{"formula": "FeRuAl6", "sg": "Pmn2_1, No. 31", "xc": "B1WC", "remark": "doubtful: it includes the strain energy of another functional's geometry", "energy relative to the composition-weighted average of FeAl3 and RuAl3 in their P42/mnm forms [meV per atom]": 4.728}